First-principles data

## Zr4BN3 (space group Pm-3m)
hybrid DFT (HSE06) results
mean density of states in a window of roughly ±0.2 eV centred on E_F: 0.240 states/eV per atom